{"formula": "Ti3Ge4Si2", "sg": "C222", "xc": "HSE06 hybrid DFT", "remark": "doubtful: it includes the strain energy of another functional's geometry", "enthalpy of formation [eV per atom]": -0.45}
{"formula": "Ag1 C3 F1 La2 O9", "sg": "P-6m2, No. 187", "xc": "r2SCAN+D3(BJ)", "enthalpy of formation [eV per atom]": -2.36}
{"formula": "Hg6 S1 Se5", "sg": "C2, No. 5", "xc": "r2SCAN+D3(BJ)", "enthalpy of formation [eV per atom]": -0.26}
{"formula": "Au1 C2 Li1", "sg": "P-6m2, No. 187", "xc": "DFT-LDA", "enthalpy of formation [eV per atom]": 0.35}
{"formula": "F5 In1 K1 Rb1", "sg": "Pmmm, No. 47", "xc": "DFT (PBEsol)", "enthalpy of formation [eV per atom]": -2.66}
{"formula": "ZnAlBiTe", "sg": "R3m", "xc": "OFR2", "enthalpy of formation [eV per atom]": -0.22}
{"formula": "As1 P2 Rb1 Zn4", "sg": "P4/mmm, No. 123", "xc": "HSE06 hybrid DFT", "enthalpy of formation [eV per atom]": -0.38}
{"formula": "ZnAl2GeN4", "sg": "Pm", "xc": "DFT-LDA", "enthalpy of formation [eV per atom]": -1.13}
{"formula": "GePtO4", "sg": "Cmmm", "xc": "r2SCAN+rVV10", "remark": "doubtful: it includes the strain energy of another functional's geometry", "enthalpy of formation [eV per atom]": -1.28}
{"formula": "Cd1 Cu2 Hf1 S2 Se2", "sg": "Fmm2, No. 42", "xc": "r2SCAN meta-GGA", "enthalpy of formation [eV per atom]": -0.83}
{"formula": "Pb3Si4Ge7", "sg": "R3m", "xc": "MS1", "remark": "doubtful: it includes the strain energy of another functional's geometry", "enthalpy of formation [eV per atom]": 0.23}
{"formula": "GaAl3P3As", "sg": "Pmm2", "xc": "DFT (PBEsol)", "enthalpy of formation [eV per atom]": -0.49}
{"formula": "Ag2 Ca1 S1 Se3 Si1", "sg": "Cm, No. 8", "xc": "DFT (PBEsol)", "enthalpy of formation [eV per atom]": -0.69}
{"formula": "Ag1 Au1 Pd1", "sg": "I4mm, No. 107", "xc": "DFT (PBEsol)", "enthalpy of formation [eV per atom]": -0.08}
{"formula": "N2 Nb1 V1", "sg": "P3m1, No. 156", "xc": "RPA@r2SCAN", "remark": "doubtful: it includes the strain energy of another functional's geometry", "enthalpy of formation [eV per atom]": -0.71}
{"formula": "Hf1 Mo2 N2 Ti1", "sg": "Pm, No. 6", "xc": "r2SCAN+SOC", "enthalpy of formation [eV per atom]": -0.94}
{"formula": "Cd1 O1", "sg": "F-43m, No. 216", "xc": "DFT (PBEsol)", "enthalpy of formation [eV per atom]": -1.01, "experiment": "Cd1 O1 (cubic, Fm-3m): formation enthalpy = -258.4 kJ/mol (298 K)"}
{"formula": "Cu3 Si1", "sg": "Cmmm, No. 65", "xc": "HSE06 hybrid DFT", "remark": "doubtful: it includes the strain energy of another functional's geometry", "enthalpy of formation [eV per atom]": 0.03, "experiment": "Cu3 Si1 (phase not stated): formation enthalpy = -13.6 kJ/mol"}
{"formula": "CaN6", "sg": "Fddd", "xc": "optPBE-vdW", "enthalpy of formation [eV per atom]": -0.26, "experiment": "formation enthalpy = 3.5 kcal/mol (298 K)"}
{"formula": "Ag1 Hg1 In1 S3", "sg": "Cm, No. 8", "xc": "r2SCAN meta-GGA", "enthalpy of formation [eV per atom]": -0.46}
{"formula": "Mo3 Ta1 W2", "sg": "P4mm, No. 99", "xc": "TM", "enthalpy of formation [eV per atom]": -0.08}
{"formula": "Mn1 Nb2 O6", "sg": "C2/m, No. 12", "xc": "DFT-LDA", "remark": "doubtful: it includes the strain energy of another functional's geometry", "enthalpy of formation [eV per atom]": -2.64}
{"formula": "Mo1 Te4 W1", "sg": "R3m, No. 160", "xc": "TM", "remark": "doubtful: it includes the strain energy of another functional's geometry", "enthalpy of formation [eV per atom]": -0.24}
{"formula": "Be1 S2 Zn1", "sg": "Pmn2_1, No. 31", "xc": "r2SCAN+SOC", "enthalpy of formation [eV per atom]": -1.10}